formula & space group & method & remark & result \\
\hline
NiCu3 & Pm-3m & DFT (PBEsol) & - & density of states within about 0.2 eV of the Fermi level 0.538 states/eV per atom; mean Fermi velocity 4.310 10⁵ m/s \\
Cd2Hg3Te5 & I-4m2 & DFT (PBEsol) & without LO-TO splitting & highest zone-center phonon 152 cm-1 \\